DFT results

According to HSE06, AgAu2Sc3O6 (Cmcm) has a formation energy of -2.35 eV/atom.
At the r2SCAN level, TiPt5Si (I4/mmm) shows a density of 16.39 g/cm³, an energy above competing phases of 27 meV/atom, a cohesive energy of 6.27 eV/atom and a states at Fermi level of 0.21 per eV per atom.
At the r²SCAN, against HSE06's band edges level, an interstitial hydrogen atom (H(i)) in Ca2Pb2YInTe6 (C2/m) shows a defect's donor level, below the conduction-band bottom of 1.24 eV, a defect's acceptor level, above the valence-band top of 0.04 eV, a defect's deepest level, from the nearer band edge of 0.04 eV and a formation energy of interstitial H⁺ at the valence-band top, from H2 gas of 1.71 eV.
According to r²SCAN+rVV10, Na3LuY2(P2S6)3 (P1) has a density of 2.84 g/cm³, an energy above competing phases of 38 meV/atom and a cohesive energy of 4.15 eV/atom.
According to r2SCAN, KCuP2S6 (I4/mcm) has a density of 2.42 g/cm³, an energy above competing phases of 58 meV/atom and a cohesive energy of 3.42 eV/atom.
At the HSE06 level, YAl3C3 (Pbca) shows a theoretical band gap of 0.64 eV.
According to HSE06, Sr3Bi4O9 (P21/m) has a theoretical least direct gap of 3.31 eV.
According to r2SCAN, NaMn5Ir4As (P4/nmm) has a formation energy of -0.50 eV/atom.
According to r²SCAN+rVV10, CrNbSe5 (P21/m) has a theoretical band gap of 0.00 eV.
According to r²SCANh, Sr4Ag6HgCd(AsO4)6 (P1) has a net magnetic moment of 0.00 μB/atom.
At the r2SCAN level, Hf3PdPtAuAl2Sb (P3m1) shows a volume of 20.4 Å³/atom.
At the r2SCAN level, BaSi2Se5 (I-42d) shows a formation energy of -1.04 eV/atom.
At the r2SCAN level, Fe8Co8Ga5Te4 (P4/mmm) shows a formation energy of 0.09 eV/atom.
At the r²SCAN+rVV10 level, Ga2O3 (P-3m1) shows a barrier to sliding of 9.13 meV/Å² and a barrier to sliding, at the harder gap if there are two of 10.16 meV/Å².
According to r²SCAN+rVV10, In2SbAs (P212121) has a volume of 32.9 Å³/atom.
According to r2SCAN, the (331) facet of Y2CoRu (Fm-3m) has a work function of 3.29 eV.
At the HSE06 level, CsTlZrF8 (C2/c) shows a volume of 14.5 Å³/atom.
According to PBEsol, Rh6GeAs3 (P-6m2) has a net magnetic moment of 0.00 μB/atom.
According to r2SCAN, an interstitial helium atom (He(i)) in Ce2SbO2 (P-3m1) has a binding energy of one added He atom of -0.37 eV, a volume that one added He atom takes up of 7.9 Å³ and a change of the cell's net moment with one He atom added of -0.19 μB.
At the r2SCAN level, MnRu2Ga3 (P4/nmm) shows a largest atomic moment of 3.46 μB, a magnetisation of 0.00 T, a size of the spin polarisation at Fermi level of 0.00 % and a lead of parallel spins over the best other order of -8 meV per magnetic atom.
At the r²SCAN+rVV10 level, BiHf5Si5BO24 (Imm2) shows a formation energy of -3.18 eV/atom.
According to r2SCAN, YNb2C3 (P-3m1) has a net magnetic moment of 0.00 μB/atom.
At the r2SCAN level, VWC2 (P63/mmc) shows a volume of 9.6 Å³/atom.
According to RPBE, the (010) facet of HfZrPd2Au4 (P2/c) has an adsorption energy of H by RPBE of -0.01 eV.